Calculated properties

## gaseous dmamp, name: 1-dimethylamino-2-methyl-2-propoxyl radical
binary-encounter-Bethe (BEB) theory on Hartree-Fock orbitals with an ωB97M-V threshold results
remark: not checked against measurements
Maxwell-averaged electron ionisation rate coefficient ⟨σv⟩ at Te = 2 eV: 4.3e-16 m³/s

## gaseous Nb(NtBu)F, name: (tert-butylimido)fluoroniobium
binary-encounter-Bethe (BEB) theory on G0W0 levels//ωB97X-D3(BJ) results
remark: not checked against measurements
Maxwell-averaged electron ionisation rate coefficient ⟨σv⟩ at Te = 2 eV: 1.1e-15 m³/s
Maxwell-averaged electron ionisation rate coefficient ⟨σv⟩ at Te = 3 eV: 6.4e-15 m³/s
Maxwell-averaged electron ionisation rate coefficient ⟨σv⟩ at Te = 5 eV: 3.4e-14 m³/s
Maxwell-averaged electron ionisation rate coefficient ⟨σv⟩ at Te = 10 eV: 1.6e-13 m³/s

## gaseous BH2(NHtBu), name: (tert-butylamino)borane
binary-encounter-Bethe (BEB) theory on G0W0 levels//ωB97X-D3(BJ) results
remark: not checked against measurements
Maxwell-averaged electron ionisation rate coefficient ⟨σv⟩ at Te = 2 eV: 2.5e-16 m³/s
Maxwell-averaged electron ionisation rate coefficient ⟨σv⟩ at Te = 3 eV: 2.5e-15 m³/s
Maxwell-averaged electron ionisation rate coefficient ⟨σv⟩ at Te = 5 eV: 1.9e-14 m³/s
Maxwell-averaged electron ionisation rate coefficient ⟨σv⟩ at Te = 10 eV: 1.1e-13 m³/s

## gaseous GaCl3(NH3), name: amminetrichlorogallium
binary-encounter-Bethe (BEB) theory on G0W0 levels//ωB97X-D3(BJ) results
remark: not checked against measurements
Maxwell-averaged electron ionisation rate coefficient ⟨σv⟩ at Te = 2 eV: 3.3e-16 m³/s
Maxwell-averaged electron ionisation rate coefficient ⟨σv⟩ at Te = 3 eV: 3.1e-15 m³/s
Maxwell-averaged electron ionisation rate coefficient ⟨σv⟩ at Te = 5 eV: 2.2e-14 m³/s
Maxwell-averaged electron ionisation rate coefficient ⟨σv⟩ at Te = 10 eV: 1.1e-13 m³/s

## gaseous GeMe3(OAc), name: (acetato)trimethylgermane
binary-encounter-Bethe (BEB) theory on Hartree-Fock orbitals with an ωB97M-V threshold results
remark: not checked against measurements
Maxwell-averaged electron ionisation rate coefficient ⟨σv⟩ at Te = 2 eV: 2.5e-16 m³/s
Maxwell-averaged electron ionisation rate coefficient ⟨σv⟩ at Te = 3 eV: 2.4e-15 m³/s
Maxwell-averaged electron ionisation rate coefficient ⟨σv⟩ at Te = 5 eV: 1.9e-14 m³/s

## gaseous GaH3(PMe3), name: trihydrido(trimethylphosphine)gallium
binary-encounter-Bethe (BEB) theory on Hartree-Fock orbitals with an ωB97M-V threshold results
remark: not checked against measurements
Maxwell-averaged electron ionisation rate coefficient ⟨σv⟩ at Te = 2 eV: 4.6e-16 m³/s
Maxwell-averaged electron ionisation rate coefficient ⟨σv⟩ at Te = 3 eV: 3.6e-15 m³/s
Maxwell-averaged electron ionisation rate coefficient ⟨σv⟩ at Te = 5 eV: 2.2e-14 m³/s

## gaseous In(CH2SiMe3)Cl2, name: dichloro(trimethylsilylmethyl)indium
binary-encounter-Bethe (BEB) theory on G0W0 levels//ωB97X-D3(BJ) results
remark: not checked against measurements
Maxwell-averaged electron ionisation rate coefficient ⟨σv⟩ at Te = 2 eV: 5.4e-16 m³/s
Maxwell-averaged electron ionisation rate coefficient ⟨σv⟩ at Te = 3 eV: 5e-15 m³/s
Maxwell-averaged electron ionisation rate coefficient ⟨σv⟩ at Te = 5 eV: 3.5e-14 m³/s
Maxwell-averaged electron ionisation rate coefficient ⟨σv⟩ at Te = 10 eV: 1.9e-13 m³/s

## gaseous Hf(OEt)4, name: tetraethoxohafnium
binary-encounter-Bethe (BEB) theory on Hartree-Fock orbitals with an ωB97M-V threshold results
remark: not checked against measurements
Maxwell-averaged electron ionisation rate coefficient ⟨σv⟩ at Te = 2 eV: 5.7e-16 m³/s